Calculated properties

r²SCAN predicts that an extra Ge atom in organosilicate glass (SiCOH) with CH2 as a quarter of its bridges (charge state +1, E_F at midgap, averaged over the lowest-energy site of each cell) (remark: not checked against measurements; the glass is a bond-switching model) has a heat of solution relative to bulk Ge of 3.41 eV and a solution energy referenced to the isolated Ge atom of -0.46 eV.

r²SCAN predicts that an O atom (bonded to 1 In and 2 Ga; 2.58 Å from the defect) at interstitial H (charge -1; as H on metal; nearest metals Ga at 1.5 Å, Ga at 2.6 Å, Ga at 2.6 Å, In at 2.9 Å and Zn at 3.2 Å) in amorphous In-Ga-Zn oxide (In:Ga:Zn = 1:4:1) (remark: not checked against measurements; a learned potential made the glass; usually not the lowest form at this charge; includes a lasting rearrangement of the glass; without the cell's charged background, about 0.2 eV higher per unit of positive charge; with the core hole its sign may differ) has an initial-state oxygen 1s core-electron binding energy minus its mean value in the film without defects of 0.33 eV and a change in the atom's initial-state O 1s binding energy on introducing the defect of 0.07 eV.